1. Zr2TiSn2Se10 in P3m1, -1.6% uniaxial strain along [1-100]: PET-MAD-S 1.6+D3(BJ) (machine-learned potential) strain energy per atom 2.031 meV atom⁻¹, tension-positive uniaxial stress -1.663 GPa
2. BiBa₂KO₅ in No. 71, -1.5% biaxial (010) strain at constant perpendicular cell length: MACE-MPA-0 (machine-learned potential) strain energy per atom 4.931 meV atom⁻¹, average of the two in-plane principal stresses (tension taken as positive) -2.729 GPa
3. InAl2GaSb3As in Pm, -1% biaxial strain in the (001) plane: SevenNet-l3i5 (machine-learned potential) strain energy per atom 1.354 meV atom⁻¹, average of the two in-plane principal stresses (tension taken as positive) -0.731 GPa
4. LaPdIn2Si in I4mm, +5.4% shear strain between [001] and [100]: PET-OMat-S (machine-learned potential) strain energy per atom 8.437 meV atom⁻¹, stress in shear 2.243 GPa
5. SnSb₂Te₄ in No. 166, ε_[11̄00] = +0.75%, uniaxial: rev-vdW-DF2 strain energy per atom 0.282 meV atom⁻¹, tension-positive uniaxial stress 0.382 GPa
6. TiSb3P in Pm, +2% uniaxial strain along [010]: GGA-PBEsol (remark: doubtful) strain energy per atom 2.885 meV atom⁻¹
7. Pb₃Si₁₃ in No. 160, ε_[0001] = -1.5%, uniaxial: PET-OMAD-S (machine-learned potential) strain energy per atom 1.657 meV atom⁻¹, tension-positive uniaxial stress -1.563 GPa
8. SnHf₂ in No. 139, ε_biax = +3% in the (001) plane: MACE-MPA-0 (machine-learned potential) strain energy per atom 18.21 meV atom⁻¹, average of the two in-plane principal stresses (tension taken as positive) 4.351 GPa